| Crystal | Symmetry | Theory | Constant-volume specific heat capacity at 298 K [J/(g K)] |
|---|---|---|---|
| CdZn2Te3 | No. 9 | r²SCAN+rVV10 | 0.231 |